Within r2SCAN+rVV10, Y2ZnSe4 [P63mc] is found to have a net spin moment of 0.00 μB per atom.

W6MoSi14N28 [R3] was studied in r2SCAN+rVV10, where its net spin moment equals 0.00 μB per atom.

K11Zr24N36 [P-31m] was studied in r2SCAN meta-GGA, where its net spin moment equals 0.00 μB per atom.

Na2HfTe3 [R-3] was studied in r2SCAN+rVV10, where its net spin moment equals 0.00 μB per atom.

La2TaO4(PO4) [P21] was studied in HSE06 hybrid DFT, where its net spin moment equals 0.00 μB per atom.

USc6C6 [R-3] was studied in r2SCAN meta-GGA, where its net spin moment equals 0.00 μB per atom.

Li2LaBiTe [R-3m] was studied in r2SCAN+D4, where its net spin moment equals 0.00 μB per atom.

Within r2SCAN+U, MnTi3O6 [P1] (remark: the magnetic order is undecided) is found to have a net spin moment of 0.30 μB per atom.

Within r2SCANh, Zn7Be24SiTe32 [P-43m] is found to have a net spin moment of 0.00 μB per atom.

AcAs [P63/mmc] was studied in r2SCAN meta-GGA, where its net spin moment equals 0.00 μB per atom.

Ti16Ge5N12 [R3m] was studied in r2SCAN meta-GGA, where its net spin moment equals 0.00 μB per atom.

AcScS3 [Pnma] was studied in r2SCAN+rVV10, where its net spin moment equals 0.00 μB per atom.

Within r2SCAN meta-GGA, Rh3Al4 [Cmmm] is found to have a net spin moment of 0.00 μB per atom.

Within GGA-PBEsol, CeSmN2 [R-3m] (remark: 4f moments left out) is found to have a net spin moment of 0.00 μB per atom.

Within r2SCAN meta-GGA, Au2Al3Pb [P-3m1] is found to have a net spin moment of 0.00 μB per atom.

Within r2SCAN meta-GGA, Ca3O(CO4) [Pnma] is found to have a net spin moment of 0.00 μB per atom.

Mn3Fe9Sn8 [R-3m] was studied in r2SCAN meta-GGA (remark: the magnetic order is undecided), where its net spin moment equals 1.62 μB per atom.

ZnNiMnO4 [P4122] was studied in r2SCAN+U, where its net spin moment equals 0.14 μB per atom. In the lab, ZnNiMnO4 (spinel, Fd-3m) shows a saturation moment per atom of 0.124 μB.

Within r2SCAN meta-GGA, Sc3GeTe [P4/nmm] is found to have a net spin moment of 0.00 μB per atom.

Within r2SCAN meta-GGA, TaVN2 [P-6m2] is found to have a net spin moment of 0.00 μB per atom.

Ba8Pt3P [R-3m] was studied in r2SCAN+rVV10, where its net spin moment equals 0.00 μB per atom.

KCu9 [P-31m] was studied in r2SCAN+rVV10, where its net spin moment equals 0.00 μB per atom.

Within r2SCAN meta-GGA, FeC3 [Immm] (remark: the magnetic order is undecided) is found to have a net spin moment of 0.67 μB per atom.

Er5Pd2Au [P4/ncc] was studied in r2SCAN meta-GGA (remark: 4f moments left out), where its net spin moment equals 0.09 μB per atom.

Tl2ThTe3 [Pnma] was studied in r2SCAN+rVV10, where its net spin moment equals 0.00 μB per atom.

Pb3SnO8 [Immm] was studied in r2SCAN meta-GGA, where its net spin moment equals 0.00 μB per atom.

RhTa2O6 [P42/mnm] was studied in r2SCAN meta-GGA, where its net spin moment equals 0.00 μB per atom.

Y5Zr2N6F2 [R-3m] was studied in r2SCAN+rVV10, where its net spin moment equals 0.00 μB per atom.

V2O5 [Cc] was studied in r2SCAN+U, where its net spin moment equals 0.00 μB per atom.

Within r2SCAN meta-GGA, BaSi2 [P4332] is found to have a net spin moment of 0.00 μB per atom.

LiCuSiS3 [C2221] was studied in HSE06 hybrid DFT, where its net spin moment equals 0.00 μB per atom.

Al3PSe3 [Pmm2] was studied in r2SCAN+rVV10, where its net spin moment equals 0.00 μB per atom.